Computed values

- Ni$_{3}$PtAl$_{4}$ (R3): r²SCAN states at the Fermi level per eV per atom of its element (Ni 3d) 0.29, states at the Fermi level per eV per atom of its element (Pt 5d) 0.13, states at the Fermi level per eV per atom of its element (Al 3p) 0.16
- TiPdZn$_{6}$ (P4/mmm): r²SCAN states at the Fermi level per eV per atom of its element (Ti 3d) 1.24, states at the Fermi level per eV per atom of its element (Pd 4d) 0.11, states at the Fermi level per eV per atom of its element (Zn 3d) 0.008
- YTi$_{2}$Rh$_{4}$Al (R-3m): r²SCAN states at the Fermi level per eV per atom of its element (Y 4d) 1.14, states at the Fermi level per eV per atom of its element (Ti 3d) 1.73, states at the Fermi level per eV per atom of its element (Rh 4d) 0.55, states at the Fermi level per eV per atom of its element (Al 3p) 0.50
- Fe2PdAu (P4/mmm): r²SCAN states at the Fermi level per eV per atom of its element (Fe 3d) 0.74, states at the Fermi level per eV per atom of its element (Pd 4d) 0.24, states at the Fermi level per eV per atom of its element (Au 5d) 0.12
- TiFe$_{2}$Pt (P4/mmm): r²SCAN states at the Fermi level per eV per atom of its element (Ti 3d) 0.53, states at the Fermi level per eV per atom of its element (Fe 3d) 0.86, states at the Fermi level per eV per atom of its element (Pt 5d) 0.18
- Sr$_{2}$LaNi$_{9}$ (R-3m): r²SCAN states at the Fermi level per eV per atom of its element (Sr 4d) 0.21, states at the Fermi level per eV per atom of its element (La 5d) 0.27, states at the Fermi level per eV per atom of its element (La 4f) 0.043, states at the Fermi level per eV per atom of its element (Ni 3d) 0.61
- Ta$_{2}$Nb$_{5}$Sn (I4/mmm): r²SCAN states at the Fermi level per eV per atom of its element (Ta 5d) 0.83, states at the Fermi level per eV per atom of its element (Nb 4d) 1.13, states at the Fermi level per eV per atom of its element (Sn 5s) 0.085, states at the Fermi level per eV per atom of its element (Sn 5p) 0.34
- Sc$_{3}$Ag$_{2}$ (P4/mmm): r²SCAN states at the Fermi level per eV per atom of its element (Sc 3d) 0.93, states at the Fermi level per eV per atom of its element (Ag 4d) 0.060
- monoclinic Na3Cr2US6 (C2/m): r²SCAN states at the Fermi level per eV per atom of its element (Cr 3d) 0.17, states at the Fermi level per eV per atom of its element (U 6d) 0.025, states at the Fermi level per eV per atom of its element (U 5f) 0.30, states at the Fermi level per eV per atom of its element (S 3p) 0.040
- La2Au4GeBi (P-3m1): r²SCAN states at the Fermi level per eV per atom of its element (La 5d) 0.58, states at the Fermi level per eV per atom of its element (La 4f) 0.071, states at the Fermi level per eV per atom of its element (Au 5d) 0.087, states at the Fermi level per eV per atom of its element (Ge 4s) 0.029, states at the Fermi level per eV per atom of its element (Ge 4p) 0.66, states at the Fermi level per eV per atom of its element (Bi 6s) 0.023
- Ti$_{3}$Si (I-4): r²SCAN states at the Fermi level per eV per atom of its element (Ti 3d) 1.03, states at the Fermi level per eV per atom of its element (Si 3p) 0.13
- Nb$_{3}$Ru$_{2}$Ir (Cmmm): r²SCAN states at the Fermi level per eV per atom of its element (Nb 4d) 1.25, states at the Fermi level per eV per atom of its element (Ru 4d) 0.87, states at the Fermi level per eV per atom of its element (Ir 5d) 0.65